According to r2SCAN, oxygen vacancy with 2 incorporated hydrogen atoms near the interface of amorphous La2O3 on amorphous SiO2 (6.0 Å deep in a-SiO2, measured from interface 1) (remark: one site in one model; a metastable level in HSE06; the passivant doesn't stay bonded at the defect; the defect moves or rebonds away from this site; its rebonding leaves an atom further out short of a bond; an unsure charge correction; the same calculation in HSE06 missed its lab check) has a (+3/+2) charge transition level above the VBM of amorphous La2O3 of 0.22 eV.
According to HISS, O vacancy near the amorphous La2O3/amorphous HfO2 interface (0.5 Å deep in a-HfO2, measured from interface 1) (remark: one site in one model; the glass itself may hold the carrier; the same calculation in HSE06 missed its lab check) has a (0/-1) charge transition level above the VBM of amorphous La2O3 of 4.89 eV and a (-1/-2) charge transition level above the VBM of amorphous La2O3 of 5.00 eV.